At the r2SCAN+rVV10 with HSE06 band edges level, the lead tetrafluoride (001)/silicon carbide (110) (F-43m) interface, fit 2 shows a band offset VBM(film) − VBM(substrate) of -2.64 eV and a band offset CBM(film) − CBM(substrate) of -1.10 eV.
At the r2SCAN+rVV10 with HSE06 band edges level, P-3m1 SrMg2N2(0001) on F-43m ZnSe(110) shows a band offset VBM(film) − VBM(substrate) of 0.962 eV and a band offset CBM(film) − CBM(substrate) of 1.57 eV.
At the r2SCAN+rVV10 with HSE06 band edges level, the cubic gallium nitride (110)/gadolinium oxide (110) interface (remark: 4f levels left out) shows a band offset VBM(film) − VBM(substrate) of 0.900 eV and a band offset CBM(film) − CBM(substrate) of -1.49 eV. Experiment gives the interface of GaN with Gd2O3 a valence band offset of 0.55 eV (GaN's edge is the higher, electron-beam evaporated Gd2O3, XPS) and a conduction band offset of 1.45 eV (Gd2O3's edge is the higher, electron-beam evaporated Gd2O3, XPS).
According to r2SCAN+rVV10 with HSE06 band edges, F-43m ZnS(110) on Pnma La2TiO5(001) has a band offset VBM(film) − VBM(substrate) of 1.26 eV and a band offset CBM(film) − CBM(substrate) of -0.433 eV.
At the r2SCAN+rVV10 with HSE06 band edges level, the lutetium pyrosilicate (110)/silicon(111) interface shows a band offset VBM(film) − VBM(substrate) of -4.53 eV and a band offset CBM(film) − CBM(substrate) of 1.08 eV.
According to r2SCAN+rVV10 with HSE06 band edges, the rhombohedral gallium oxide (0001)/Ca<sub>2</sub>AsI(0001) interface has a band offset VBM(film) − VBM(substrate) of -2.08 eV and a band offset CBM(film) − CBM(substrate) of 0.446 eV.
According to r2SCAN+rVV10 with HSE06 band edges, the cadmium bromide (0001) [4H polytype]/titanium disulfide (0001) interface has a band offset VBM(film) − VBM(substrate) of -1.69 eV and a band offset CBM(film) − CBM(substrate) of 1.59 eV.
According to r2SCAN+rVV10 with HSE06 band edges, the indium fluoride (01-12)/zinc oxide (11-20) interface has a band offset VBM(film) − VBM(substrate) of -2.45 eV and a band offset CBM(film) − CBM(substrate) of 1.47 eV.
According to r2SCAN+rVV10 with HSE06 band edges, the magnesium bromide (0001)/hafnium disulfide (0001) interface has a band offset VBM(film) − VBM(substrate) of -1.07 eV and a band offset CBM(film) − CBM(substrate) of 2.54 eV.
At the r2SCAN+rVV10 with HSE06 band edges level, the antimony telluride (0001)/Ag<sub>5</sub>SbS<sub>4</sub>(110) interface shows a band offset VBM(film) − VBM(substrate) of 1.18 eV and a band offset CBM(film) − CBM(substrate) of -0.0837 eV.
According to r2SCAN+rVV10 with HSE06 band edges, the magnesium fluoride (100)/cadmium telluride (100) interface, fit 2 has a band offset VBM(film) − VBM(substrate) of -5.98 eV and a band offset CBM(film) − CBM(substrate) of 2.36 eV.
At the r2SCAN+rVV10 with HSE06 band edges level, the yttrium fluoride (010)/barium orthotitanate (10-1) interface shows a band offset VBM(film) − VBM(substrate) of -3.19 eV and a band offset CBM(film) − CBM(substrate) of 1.35 eV.
At the r2SCAN+rVV10 with HSE06 band edges level, the sodium bromide (100)/orthorhombic cesium lead bromide (010) interface shows a band offset VBM(film) − VBM(substrate) of -1.50 eV and a band offset CBM(film) − CBM(substrate) of 2.17 eV.
According to r2SCAN+rVV10 with HSE06 band edges, the calcium fluoride (111)/yttrium disilicate (110) interface has a band offset VBM(film) − VBM(substrate) of -2.23 eV and a band offset CBM(film) − CBM(substrate) of 0.649 eV.
According to r2SCAN+rVV10 with HSE06 band edges, the lead fluoride (111)/palladium thiophosphate (0001) interface has a band offset VBM(film) − VBM(substrate) of -0.855 eV and a band offset CBM(film) − CBM(substrate) of 2.05 eV.
According to r2SCAN+rVV10 with HSE06 band edges, the sodium bromide (100)/cesium oxide (0001) interface has a band offset VBM(film) − VBM(substrate) of -4.39 eV and a band offset CBM(film) − CBM(substrate) of -1.32 eV.
According to r2SCAN+rVV10 with HSE06 band edges, the scandium borate (10-11)/aluminum nitride (11-20) interface has a band offset VBM(film) − VBM(substrate) of -2.10 eV and a band offset CBM(film) − CBM(substrate) of -1.42 eV.
At the r2SCAN+rVV10 with HSE06 band edges level, the hexagonal gallium nitride (11-20)/4H silicon carbide (11-20) interface, fit 2 shows a band offset VBM(film) − VBM(substrate) of -1.01 eV and a band offset CBM(film) − CBM(substrate) of -0.953 eV.
According to r2SCAN+rVV10 with HSE06 band edges, the aluminum nitride (10-10)/InGa<sub>3</sub>N<sub>4</sub>(010) [wurtzite (11-20)] interface has a band offset VBM(film) − VBM(substrate) of -0.743 eV and a band offset CBM(film) − CBM(substrate) of 2.71 eV.
According to r2SCAN+rVV10 with HSE06 band edges, the potassium bromide (100)/K<sub>2</sub>PtS<sub>2</sub>(001) interface has a band offset VBM(film) − VBM(substrate) of -2.40 eV and a band offset CBM(film) − CBM(substrate) of 0.712 eV.
At the r2SCAN+rVV10 with HSE06 band edges level, Fm-3m CaF2(111) on P63mc MgTe(10-10) shows a band offset VBM(film) − VBM(substrate) of -4.89 eV and a band offset CBM(film) − CBM(substrate) of 1.49 eV.
At the r2SCAN+rVV10 with HSE06 band edges level, Fm-3m RbBr(100) on Fm-3m KI(100) shows a band offset VBM(film) − VBM(substrate) of -1.18 eV and a band offset CBM(film) − CBM(substrate) of -0.528 eV.
According to r2SCAN+rVV10 with HSE06 band edges, P63/mmc MoS2(0001) on I-42d CuBS2(110) has a band offset VBM(film) − VBM(substrate) of 0.351 eV and a band offset CBM(film) − CBM(substrate) of -0.939 eV.
According to r2SCAN+rVV10 with HSE06 band edges, Fm-3m MgO(100) on P4/nmm NdOBr(001) (remark: 4f levels left out) has a band offset VBM(film) − VBM(substrate) of 1.73 eV and a band offset CBM(film) − CBM(substrate) of 2.93 eV.